Simulation summary

unsupported (110) nanosheet comprising 8 cationic layers of t-Hf0.5Zr0.5O2 (P42/nmc), hkl relative to a 3.6 Å × 3.6 Å × 5.2 Å cell, alternating Hf and Zr cation planes, each surface covered with 2 H2O per 26 Å² cell
functional: PBEsol on r2SCAN+rVV10 geometries
remark: not checked against measurements; it may have no barrier to the lower form; sensitive to the arrangement of H; only metastable
unsigned vacuum potential jump ΔV_vac between opposite faces: 0.00 eV